Simulation summary

Task: estimate the DFT (PBEsol) result for the In_Ga[0] defect in ordered In0.5Ga0.25Al0.25N (Pm, #6) (32-atom cell, chemical potentials of the pure elements).
Answer: E_f 1.40 eV

Task: estimate the DFT (PBE) result for the (0 1 0) surface of Zn3STe2 (Cm, #8) (d_slab = 6.3 Å).
Answer: electron affinity χ 3.65 eV

Task: estimate the DFT-LDA result for the (0 1 0) surface of TiMo (Cmmm, #65) (d_slab = 11.7 Å).
Answer: DOS within ~0.2 eV of E_F 1.118 states/eV per atom

Task: estimate the DFT (r2SCAN) result for ordered Al0.25In0.75P0.5As0.25Sb0.25 (Pm, #6).
Answer: lattice parameter a 7.341 Å, b 4.237 Å, c-axis lattice parameter 7.404 Å and conventional-cell β 109.3 degrees

Task: estimate the DFT (PBE) result for ordered Hf0.5Ti0.5VZn6 (I4/mmm, #139).
Answer: bulk modulus 108 GPa

Task: estimate the BLYP result for Ti substituting for Sb in a sheet of BiSbTe3 (1 in 4) (remark: doubtful).
Answer: electron affinity χ 3.75 eV

Task: estimate the DFT (PBEsol) result for the P_N defect (site 1 of 2) in Hf4N3 (I4/mmm, #139) (x_P = 6.67%).
Answer: lattice parameter a 4.525 Å, c-axis lattice parameter 9.117 Å, ⟨d_NN⟩ (dopant site, 6-fold coordination) 2.413 Å and change in average atomic volume 3.108 %

Task: estimate the DFT (PBE) result for the (11-20) surface of Pb4S2SeTe (R3m) (11.0 Å film).
Answer: electron affinity χ 3.84 eV

Q: What does DFT (r2SCAN) give for RhCo2Ni (Pmm2, #25)?
A: The DOS within ~0.4 eV of E_F is 0.840 states/eV per atom, the DOS spin polarization near E_F is -59.04 % and the largest on-site spin moment is 2.080 μ_B.

Q: What does HSE06@PBE give for the V_O[0] defect (site 1 of 4) in MgSn3O4 (P21/m, #11) (32 atoms/cell)?
A: The theoretical maximum bandgap in the neighbourhood of the Fermi energy is 0.727 eV and the theoretical gap between the highest occupied and lowest unoccupied levels is 0.727 eV.

Task: estimate the DFT (PBEsol) result for the Y_Sc[0] defect (site 1 of 2) in YSc2InN4 (R3m, #160) (32-atom cell, chemical potentials of the pure elements).
Answer: E_f 0.47 eV

Task: estimate the WC result for the (10-10) surface of HfTa2C3 (P-3m1, #164) (d_slab = 8.3 Å).
Answer: DOS within ~0.2 eV of E_F 0.354 states/eV per atom

Task: estimate the DFT (r2SCAN) result for the V_Ga[0] defect in InGa2P3 (I-4m2, #119) (30-atom cell, chemical potentials of the pure elements).
Answer: E_f 4.91 eV

Task: estimate the MACE-MPA-0 (machine-learned potential) result for VCrB4 (Immm, #71).
Answer: polycrystalline shear modulus in the Voigt-Reuss-Hill approximation 219.2 GPa, aggregate Young's modulus Y (VRH) 517.2 GPa, largest normal-mode wavenumber at the simulation cell's Brillouin-zone center 925.5 cm-1, mixing energy relative to VB2 and CrB2 in the P6/mmm structure 14.01 meV per atom, ν_VRH 0.180 and longitudinal wave speed c_L in a polycrystal 10.28 km/s

Task: estimate the PBE+D3(BJ) result for the Bi_Te defect in ordered MoSSe0.5Te0.5 (P3m1, #156) (site fraction 1/4).
Answer: lattice parameter a 3.240 Å, c-axis lattice parameter 12.78 Å, ⟨d_NN⟩ (dopant site, 3-fold coordination) 2.890 Å and change in average atomic volume 0.067 %

Task: estimate the PW91 result for the (1 0 0) surface of Ti2NiSn (Ama2, #40) (d_slab = 4.6 Å).
Answer: total DOS at the Fermi energy 1.468 states/eV per atom

Q: What does rev-vdW-DF2 give for a 2D sheet of LiAgReI6 (R3, #146) (layer count 1)?
A: The formation energy from the elements is -0.48 eV atom⁻¹.

Q: What does DFT (r2SCAN) give for a 2D sheet of WSSe (R3m, #160) (2-layer) (remark: doubtful)?
A: The ionization potential (IP) is 5.81 eV.

Task: estimate the DFT (PBEsol) result for TaVN2 (P3m1, #156).
Answer: lattice parameter a 3.057 Å, c-axis lattice parameter 5.716 Å, density 9.329 g cm⁻³, average distance from each atom to its closest neighbor 1.892 Å and average nearest-neighbor distance around Ta (CN = 4) 2.073 Å

Q: What does PET-OMat-S (machine-learned potential) give for FeCoB2 (Pmn21, #31)?
A: The polycrystalline shear modulus in the Voigt-Reuss-Hill approximation is 139.4 GPa and the aggregate Young's modulus Y (VRH) is 358.0 GPa.

Q: What does DFT (PBEsol) give for In2GaP2As (Imm2)?
A: The lattice parameter a is 4.082 Å, the b is 4.100 Å and the c-axis lattice parameter is 17.50 Å.

Task: estimate the DFT (PBEsol) result for the (100) surface of BaHfTe3 (Pnma) (8.0 Å film).
Answer: surface energy σ 0.38 J/m²

Q: What does DFT (PBEsol) give for the V_Sb[0] defect in In3As2Sb (P3m1, #156) (24 atoms/cell) (remark: doubtful: the moment doesn't fit the electron count, so bands are partly filled on this k-mesh)?
A: The total spin moment m_s of the cell is 0.508 μ_B and the largest on-site spin moment is 0.048 μ_B.

Task: estimate the PET-MAD-S 1.6+D3(BJ) (machine-learned potential) result for a 2D sheet of ordered GaTe0.5Se0.5 (P63mc, #186) (4-layer).
Answer: cleavage energy E_cl 0.30 J/m²